First-principles data

Within r2SCAN, Ag4SnSb [P4/mmm] (+1.5% biaxial strain in the (110) plane) is found to have an a-axis length of 3.772 Å, a lattice parameter c of 8.672 Å, a crystallographic density Dx of 9.050 g/cm^3, a nearest-neighbor distance averaged over all atoms of 2.878 Å, a shortest Sn–neighbor distance in the first coordination shell of 2.866 Å and a longest Sn–neighbour distance in the first coordination sphere of 3.075 Å. ZnAg₂Sr [R-3m] was studied in r2SCAN, where its a-axis length equals 4.573 Å, its lattice parameter c equals 16.07 Å, its crystallographic density Dx equals 6.311 g/cm^3 and its nearest-neighbor distance averaged over all atoms equals 2.822 Å. NiCaSi₂ [P6₃/mmc] was studied in r2SCAN, where its a-axis length equals 3.857 Å, its lattice parameter c equals 10.69 Å, its crystallographic density Dx equals 3.736 g/cm^3 and its nearest-neighbor distance averaged over all atoms equals 2.492 Å. Within r2SCAN, InGa4P2As3 [R3m] is found to have an a-axis length of 4.009 Å, a lattice parameter c of 49.19 Å, a crystallographic density Dx of 4.949 g/cm^3 and a nearest-neighbor distance averaged over all atoms of 2.417 Å. AuLiCuPSe4 [I-4] (+1% uniaxial strain along [001]) was studied in HSE06, where its a-axis length equals 5.736 Å, its lattice parameter c equals 10.92 Å, its crystallographic density Dx equals 5.679 g/cm^3, its nearest-neighbor distance averaged over all atoms equals 2.344 Å, its shortest Cu–neighbor distance in the first coordination shell equals 2.427 Å and its longest Cu–neighbour distance in the first coordination sphere equals 2.427 Å. Within r2SCAN, InAuZr [F-43m] is found to have an a-axis length of 6.468 Å, a crystallographic density Dx of 9.895 g/cm^3 and a nearest-neighbor distance averaged over all atoms of 2.801 Å. AuLaSe₂ [Pnnm] ((010) plane strained biaxially by -3%) was studied in HSE06, where its a-axis length equals 6.393 Å, its cell length b equals 7.887 Å, its lattice parameter c equals 4.475 Å, its crystallographic density Dx equals 7.268 g/cm^3, its nearest-neighbor distance averaged over all atoms equals 2.581 Å and its shortest La–neighbor distance in the first coordination shell equals 3.010 Å. TaLaBa₂O₆ [P2₁/c] was studied in r2SCAN, where its a-axis length equals 6.160 Å, its cell length b equals 6.099 Å, its lattice parameter c equals 10.54 Å, its crystallographic density Dx equals 7.082 g/cm^3, its nearest-neighbor distance averaged over all atoms equals 2.180 Å and its ∠(a, c) of the conventional cell equals 125.2 deg. SnInAu [F-43m] was studied in r2SCAN, where its a-axis length equals 6.638 Å, its crystallographic density Dx equals 9.776 g/cm^3, its nearest-neighbor distance averaged over all atoms equals 2.874 Å and its min. NN distance for Au equals 2.874 Å. Within r2SCAN, IrPt2Al2 [C2/m] is found to have an a-axis length of 7.113 Å, a cell length b of 4.109 Å, a lattice parameter c of 5.170 Å, a crystallographic density Dx of 13.99 g/cm^3, a nearest-neighbor distance averaged over all atoms of 2.515 Å and an avg. distance from Ir to its 6 NNs of 2.544 Å. Within r2SCAN, Mn₂B [I4/mcm] is found to have an a-axis length of 5.022 Å, a lattice parameter c of 4.070 Å, a crystallographic density Dx of 7.811 g/cm^3, a nearest-neighbor distance averaged over all atoms of 2.110 Å, a shortest B–neighbor distance in the first coordination shell of 2.035 Å and a longest B–neighbour distance in the first coordination sphere of 2.147 Å. Experiment gives it a = 5.148, c = 4.208 Å (CuAl2 type, X-ray diffraction) and a density of 7.2 g/cm³ (tetragonal, 298 K). Sn₂InAu [P4/mmm] was studied in r2SCAN, where its a-axis length equals 3.412 Å, its lattice parameter c equals 8.397 Å, its crystallographic density Dx equals 9.331 g/cm^3 and its nearest-neighbor distance averaged over all atoms equals 3.102 Å. Within r2SCAN, CoPt2Cu [C2/m] is found to have an a-axis length of 4.686 Å, a cell length b of 2.705 Å, a lattice parameter c of 8.689 Å, a crystallographic density Dx of 15.72 g/cm^3, a nearest-neighbor distance averaged over all atoms of 2.637 Å and an avg. distance from Cu to its 12 NNs of 2.685 Å. TlMoOCl₄ [C2] was studied in r2SCAN+rVV10, where its a-axis length equals 11.80 Å, its cell length b equals 4.043 Å, its lattice parameter c equals 7.333 Å, its crystallographic density Dx equals 4.617 g/cm^3, its nearest-neighbor distance averaged over all atoms equals 2.287 Å and its ∠(a, c) of the conventional cell equals 109.6 deg. BeS [P42/mnm] was studied in HSE06, where its a-axis length equals 5.894 Å, its lattice parameter c equals 3.448 Å, its crystallographic density Dx equals 2.278 g/cm^3, its nearest-neighbor distance averaged over all atoms equals 2.082 Å and its avg. distance from S to its 4 NNs equals 2.104 Å. Experiment gives BeS (ZnS type, F-43m) a density of 2.36 g/cm³. AlBN₂ [R3m] (at 20 GPa) was studied in r2SCAN, where its a-axis length equals 2.779 Å, its lattice parameter c equals 27.40 Å, its crystallographic density Dx equals 3.579 g/cm^3, its nearest-neighbor distance averaged over all atoms equals 1.623 Å, its shortest N–neighbor distance in the first coordination shell equals 1.497 Å and its longest N–neighbour distance in the first coordination sphere equals 1.834 Å.